Computed values

- Gd3CuO6 in P-1, temperature: 300: r²SCAN+U share of the heat-carrying phonons' scattering that is by four-phonon collisions at 300 K by the Boltzmann equation in r2SCAN+U 12.7 %, free path beyond which half of the heat is carried at 300 K by the Boltzmann equation in r2SCAN+U 23.5 nm